Calculated properties

formula & case & method & remark & Cl 2p3/2 core-level shift (CLS) from the line of Cl bound to Zr in gas-phase ZrCl$_{4}$ [eV] \\
\hline
amorphous SiO2 with 4.1 OH per nm² & Cl atom (in ClZr; bonded to Zr) of the adsorbed product of the step O-H* + (O)2ZrCl2* → (O)3ZrCl* + HCl (earlier: ZrCl4 binds at O-H and loses Cl as HCl, then the grafted group loses Cl as HCl to another O-H), coverage 0.69 per nm² & PBEsol ΔSCF on r2SCAN+rVV10 geometries & not checked against measurements; one small patch, and a learned potential made the glass; the surface is metastable, as it has a lower form; the product may have lower forms & -0.97 \\